DFT results

crystal & case & method & electron work function [eV] \\
\hline
monoclinic WP$_{2}$ & (110) surface plane, 8.7 Å thick & r²SCAN+SOC & 4.98 \\